DFT results

| Crystal | System | Method | Remark | Smallest-magnitude principal value of the ⁶⁹Ga hyperfine tensor [MHz] | Gallium-69 hyperfine parameter along the principal axis of second-strongest coupling [MHz] | ⁶⁹Ga principal hyperfine coupling constant (largest in magnitude) [MHz] |
|---|---|---|---|---|---|---|
| wurtzite GaN | nitrogen–boron defect pair (N(i)–B(Ga)), charge 0, spin 1/2, about Cs symmetry, nucleus: Ga with 4 N at 1.94 to 1.97 Å, 4.28 Å from the atom with the most spin, mean of 2 alike | HSE06 | the isotropic part lacks core polarization | 11.9 | 12.1 | 16.5 |